First-principles data

bare (111) face of Pt, one impact of a neutral 14.3 eV Xe atom, incident axis tilted 45° from the surface normal, two top-layer Pt atoms 0.89 and 1.11 Å off axis, slab T = 0 K / r2SCAN molecular dynamics (remark: not checked against measurements; one trajectory, not a mean) / final kinetic energy of the scattered Xe atom: 6.41 eV / percentage of initial kinetic energy retained by the reflected xenon: 44.8 % / angle of emergence of the backscattered Xe from the normal: 52 ° / total scattering angle of reflected Xe with respect to the incident beam direction: 84 °